First-principles data

r²SCAN run on Na6VF12 (space group P-1) finished: mh* along [10−1] = 40 m_0
r²SCAN+rVV10 run on HgSb2Se2Cl2 (space group C2/m) finished: hole effective mass at 16° from the normal to the ab plane = 0.20 m_0, m*h,b = 0.62 m_0, hole mass 16° off the a-axis = 0.89 m_0
r²SCAN+U+rVV10 run on Mn(HSO4)2·H2O (space group P21/c) finished: m*h,b = 2.8 m_0
r²SCAN+rVV10 run on ordered Sr0.75Ca0.25I2 (space group R-3m) finished: hole effective mass mh* in the (001) plane = 1.8 m_0, m*h,∥c = 0.49 m_0
r²SCAN+rVV10 run on ZrS2Br12 (space group R-3m) finished: hole effective mass mh* in the (001) plane = 2.8 m_0, m*h,∥c = 3.7 m_0
r²SCAN run on KClF6 (space group R-3) finished: hole effective mass mh* in the (001) plane = 9.4 m_0, m*h,∥c = 4.1 m_0
r²SCAN+rVV10 run on K2CuGeBr5 (space group Cmc21) finished: hole effective mass along a = 1.1 m_0, m*h,∥c = 3.9 m_0
r²SCAN+U run on K2NaMnF6 (space group I4/mmm) finished: hole effective mass mh* in the (001) plane = 16 m_0, m*h,∥c = 6.3 m_0
r²SCAN+rVV10 run on FrK5Br6 (space group C2/m) finished: mh* at 2° from [101] = 3.2 m_0, m*h,b = 4.7 m_0, mh* at 2° from [10−1] = 10 m_0
r²SCAN+U run on Rb2MnTeO6 (space group P-31c) finished: hole effective mass mh* in the (001) plane = 7.7 m_0, m*h,∥c = 38 m_0
r²SCAN+rVV10 run on Cs3PbGe2Br9 (space group P-3m1) finished: hole effective mass mh* in the (001) plane = 0.099 m_0, m*h,∥c = 0.10 m_0
r²SCAN+rVV10 run on C8H34Al2N6O16P4 (space group P-1) finished: hole effective mass at 17° from the b axis = 10 m_0, hole effective mass at 24 degrees from the crystallographic c direction = 17 m_0
r²SCAN run on CaLaON (space group Pmma) finished: m*h,b = 1.7 m_0, hole effective mass along a = 2.1 m_0, m*h,∥c = 4.8 m_0
r²SCAN+U run on SrMnSi2O6 (space group C2/c) finished: hole effective mass along a = 4.7 m_0, m*h,b = 5.9 m_0
r²SCAN run on Cu3AuF8 (space group P-1) finished: mh* at 3° from [10−1] = 8.3 m_0, hole effective mass at 3° from the b axis = 10 m_0
r²SCAN run on EuTa2O6 (space group Pnma) finished: m*h,b = 11 m_0
r²SCAN+U run on BaNi3(CO3)4 (space group R32) finished: hole effective mass mh* in the (001) plane = 2.7 m_0, m*h,∥c = 5.1 m_0
r²SCAN+rVV10 run on Ba2YScS5 (space group Cmc21) finished: m*h,b = 0.44 m_0, m*h,∥c = 1.9 m_0, hole effective mass along a = 1.9 m_0
r²SCAN+U run on LaCeTi2O6 (space group Pmn21) finished: hole effective mass along a = 3.6 m_0, m*h,∥c = 8.6 m_0, m*h,b = 11 m_0
r²SCAN+rVV10 run on RbBeBr3 (space group C2/m) finished: mh* along [10−1] = 2.2 m_0, m*h,b = 3.8 m_0, hole effective mass at 25° from the normal to the ab plane = 6.3 m_0
r²SCAN+U+rVV10 run on RaFeBr4 (space group I4122) finished: hole effective mass mh* in the (001) plane = 25 m_0, m*h,∥c = 4.6 m_0
r²SCAN run on Pr(SO4)Cl (space group P21/c) finished: hole effective mass along a = 0.91 m_0, out-of-plane hole effective mass (⊥ ab) = 8.6 m_0, m*h,b = 8.9 m_0
r²SCAN run on TlUO2(HSeO3)(SeO3) (space group P21/c) finished: hole effective mass at 16° from the normal to the ab plane = 2.5 m_0, hole mass 16° off the a-axis = 9.3 m_0, m*h,b = 26 m_0
r²SCAN run on HfTiON2 (space group I4mm) finished: hole effective mass mh* in the (001) plane = 0.42 m_0